Computed values

GAM run on Ca6 Cl6 O1 S2 (P-31m) (remark: doubtful: it includes the strain energy of another functional's geometry) finished: ΔEf = -2.13 eV atom⁻¹
PBEsol run on Ir1 Si1 Ta1 (Pnma) finished: ΔEf = -0.86 eV atom⁻¹
r2SCAN run on TlAlMo2O8 (P-3m1) finished: ΔEf = -2.25 eV atom⁻¹
r2SCAN run on W2Cr2CN3 (P-6m2) finished: ΔEf = -0.23 eV atom⁻¹
r2SCAN+rVV10 run on As1 B2 Ga4 P4 Sb1 (C222) (remark: doubtful: it includes the strain energy of another functional's geometry) finished: ΔEf = -0.13 eV atom⁻¹
r2SCAN+rVV10 run on F1 Ga1 Mo1 O4 (P4/nmm) (remark: doubtful: it includes the strain energy of another functional's geometry) finished: ΔEf = -2.28 eV atom⁻¹
r2SCAN run on Ge3 Se8 Sn1 (C2) finished: ΔEf = -0.33 eV atom⁻¹
r2SCAN+SOC run on PdWP2 (P63/mmc) (remark: doubtful: it includes the strain energy of another functional's geometry) finished: ΔEf = -0.39 eV atom⁻¹
HSE06 run on Hf5RhSb2 (I4/mcm) (remark: doubtful: it includes the strain energy of another functional's geometry) finished: ΔEf = -0.66 eV atom⁻¹
r2SCAN+rVV10 run on Ge3 Sn1 Te4 (Cmc21) (remark: doubtful: it includes the strain energy of another functional's geometry) finished: ΔEf = -0.06 eV atom⁻¹
HSE06 run on YZrP2 (R-3m) (remark: doubtful: it includes the strain energy of another functional's geometry) finished: ΔEf = -1.70 eV atom⁻¹
r2SCAN run on Al2 Cu1 Ni1 Ru1 (I4mm) finished: ΔEf = -0.52 eV atom⁻¹
MACE-MPA-0 (machine-learned potential) run on La5CS4 (I4/m) finished: ΔEf = -1.77 eV atom⁻¹
MACE-MPA-0+D3(BJ) (machine-learned potential) run on ScBiO4 (P2/c) finished: ΔEf = -2.20 eV atom⁻¹
PBEsol+D3(BJ) run on K2 P2 Si1 (Ibam) finished: ΔEf = -0.52 eV atom⁻¹
r2SCAN run on S9 Sb2 Si3 (P63/m) finished: ΔEf = -0.49 eV atom⁻¹
PBEsol run on Ag1 In1 Se2 (Pna21) finished: ΔEf = -0.37 eV atom⁻¹; vs experiment: Ag1 In1 Se2 (I-42d): formation enthalpy = -241.8 kJ/mol
PBEsol run on zircon-type YAsO4 (I41/amd) finished: ΔEf = -2.48 eV atom⁻¹
PBEsol run on Hf5 Ru4 Zn1 (P4/mmm) finished: ΔEf = -0.65 eV atom⁻¹
r2SCAN+D3(BJ) run on HfZrS2Te2 (Cm) finished: ΔEf = -1.45 eV atom⁻¹
LAK run on Pt5 Yb1 (P6/mmm) (remark: doubtful: it includes the strain energy of another functional's geometry) finished: ΔEf = -0.68 eV atom⁻¹
SOGGA run on ZrTiTe3 (P21/m) finished: ΔEf = -0.85 eV atom⁻¹
PBEsol+D3(BJ) run on Bi2 Cl2 S1 Te1 (P3m1) (remark: doubtful: it includes the strain energy of another functional's geometry) finished: ΔEf = -0.66 eV atom⁻¹
LDA run on Co5CuAl6 (Cmmm) (remark: doubtful: it includes the strain energy of another functional's geometry) finished: ΔEf = -0.59 eV atom⁻¹